First-principles data

Within HSE06, an added O atom (bonded to 4 Hf at 2.13 to 2.39 Å; 1.7 Å into the amorphous HfO2 from the interface) at interstitial O (charge +2; 1.8 Å into the amorphous HfO2 from the interface) in a stack of a-HfO2/a-SiO2 stack (remark: one small model of the interface; includes a wider rearrangement of the stack; atoms move off their sites) is found to have a ground-state intrinsic atomic orbital charge q_IAO of O of -0.85 e.
Within HSE06, an O atom (bonded to 1 Si at 1.62 Å and 1 Al at 1.69 Å with an angle of 133°; bonded to the added Al; 0.1 Å into the amorphous SiO2 from the Si0.75Ge0.25/SiO2 interface at the channel's lower face) at a Si dangling bond (backed by two Ge and one O) with Al in place of the Si (charge 0; 0.7 Å into the Si0.75Ge0.25 from the Si0.75Ge0.25/SiO2 interface at the channel's lower face) in a stack of HfO2/SiO2 on Si0.75Ge0.25(001) pseudomorphically strained to Si (remark: one small model of the interface; the alloy is an ordered stand-in) is found to have a ground-state intrinsic atomic orbital charge q_IAO of O of -0.92 e.